{"compound": "clean Mo(110) surface", "system": "band of the C-C stretch of CH3 bonded to C (mixed with the symmetric N-C stretch of CH bonded to two C and N; the 3rd highest in wavenumber of 3 such; one mode per cell) at the reacting site after the step SiH3(NiPr2) → SiH3* + NiPr2*, 1.1 nm² cell", "method": "r²SCAN+rVV10", "remark": "such values missed their lab check in r2SCAN+rVV10; the product may have lower forms", "harmonic wavenumber [cm-1]": 759, "harmonic wavenumber with D in place of H [cm-1]": 700}
{"compound": "OH-terminated α-cristobalite SiO2(101) with 4.9 single Si-OH groups per nm²", "system": "band of the rock of CH3 bonded to Si (the highest in wavenumber of 3 such; 3 modes per cell) at the reacting site before the step O-SiMe3* + Al2Me6 → O-Al2Me5* + SiMe4 (earlier: SiMe3(NMe2) binds at O-H and loses NMe2 as HNMe2), 1.6 nm² cell", "method": "r²SCAN+rVV10", "remark": "such values missed their lab check in r2SCAN+rVV10", "harmonic wavenumber (intensity-weighted mean) [cm-1]": 859, "harmonic wavenumber with D in place of H [cm-1]": 752}
{"compound": "amorphous InGaZnO4 with 6.9 OH per nm²", "system": "band of the In-O stretch of OH bonded to Ga and In (mixed with the Ga-O stretch of OH bonded to Ga and In; one mode per cell) at the reacting site after the step O-H* + AlMe3 → O-AlMe2* + CH4, 1.2 nm² cell", "method": "rev-vdW-DF2", "remark": "such values missed their lab check in r2SCAN+rVV10; one small patch, and a learned potential made the glass; the product may have lower forms; less sure, as it couples to atoms that were held", "harmonic wavenumber [cm-1]": 443}
{"compound": "β-Si3N4(0001) with 6.0 NH2 and 6.0 NH per nm²", "system": "band of the bend of NH bonded to Hf and Si (one mode per cell) at the reacting site after the step N-H* + N-HfCl3* → (N)2HfCl2* + HCl (earlier: HfCl4 binds at N-H and loses Cl as HCl), 1.5 nm² cell", "method": "GGA-PBEsol", "remark": "such values missed their lab check in r2SCAN+rVV10; another conformer than in r2SCAN+rVV10; the product may have lower forms", "harmonic wavenumber [cm-1]": 1018}